Calculated properties

We ran HSE06 on a neutral Se self-interstitial in Ba2Se3 (barium selenide) [Cmc21] (30-atom cell) and found that its displacement d_max of the most displaced host atom is 1.183 angstrom.
When rock-salt HfN is calculated with TASK, the density of electronic states g(E) within roughly 0.4 eV on either side of the Fermi level is 0.261 states/eV per atom.
We ran PBEsol on a Li substitutional on Pd in intermetallic Sr2PdSn3 [Fmmm] (1 in 4) and found that its energy of substitution is 0.42 eV.
We ran PBEsol on a Hg substitutional on Al (next to 2 N) in Ga3Al2N2As3 [Cm] (1 in 8) (remark: doubtful) and found that its energy of substitution is 2.05 eV.
When Sr2SbSnP [P21/m] is calculated with r²SCAN, the computed bandgap energy is 0.63 eV.
When a neutral vacancy on the Se sublattice (site 2 of 5) in HfPt3S3Se5 [Cm] (24-atom cell, from the pure elements) is calculated with PET-OMat-S (machine-learned potential) (remark: doubtful: it includes the strain energy of another functional's geometry), the formation energy E_f is 1.29 eV.
We ran HSE06 on the GaAl4N2P3(100) surface [I-4m2] (7.2 Å film) (remark: doubtful: it includes the strain energy of another functional's geometry) and found that its surface energy γ is 0.85 J/m².
When the HfSnGe2O8(100) surface [Imm2] (9.8 Å film) is calculated with PBEsol, the electron affinity (EA) is 6.11 eV.
We ran HSE06 on intermetallic LaIr2Al3 [Cmcm] (remark: doubtful: it includes the strain energy of another functional's geometry) and found that its formation energy from the elements is -0.99 eV atom⁻¹.
When the InGaPSb(100) surface [Pmm2] (10.5 Å film) is calculated with r2SCAN+rVV10, the surface energy γ is 0.55 J/m².
When BaSrPtSi (barium strontium platinum silicide) [R3m] is calculated with PET-MAD-S 1.6 (machine-learned potential), the elastic stiffness constant C44 is 1.25 GPa and the ν_VRH is 0.332.
When the (0001) surface of Pt3Pd [P63/mmc] (7.0 Å film) is calculated with r²SCAN, the surface energy γ is 1.46 J/m².
When the (100) surface of Pd3Ni [I4/mmm] (7.6 Å film) is calculated with vdW-DF-cx, the vacuum work function is 4.98 eV.
We ran HSE06 on the intermetallic RhCu2Al3(11-20) surface [P-3m1] (8.4 Å film) (remark: doubtful: it includes the strain energy of another functional's geometry) and found that its surface energy γ is 1.39 J/m².
We ran PET-OMat-S (machine-learned potential) on a neutral H interstitial defect in Hf2ZrInC (hafnium zirconium indium carbide) [P4/mmm] (30-atom cell, from the pure elements) and found that its formation energy E_f is -0.07 eV.
We ran r²SCAN on a neutral vacancy on the C sublattice (next to 1 Mo, 4 Ti and 1 V) in Ti6VMoC4 (titanium vanadium molybdenum carbide) [R3m] (24-atom cell, from the pure elements) and found that its formation energy E_f is 2.70 eV.